First-principles data

- In2GaAlO6 (R3, rhombohedral): r2SCANh (remark: doubtful: it includes the strain energy of another functional's geometry) energy of mixing from In3AlO6 and Ga3AlO6 in the R3 structure 8.537 meV/atom
- InGa2AlO6 (R3, rhombohedral): HSE06 (remark: doubtful: it includes the strain energy of another functional's geometry) energy of mixing from In3AlO6 and Ga3AlO6 in the R3 structure 18.02 meV/atom